Computed values

[r2SCAN] calcium cerium nitride (CaCeN2) [I4_1/amd]: electron effective mass m* = 16.00 mₑ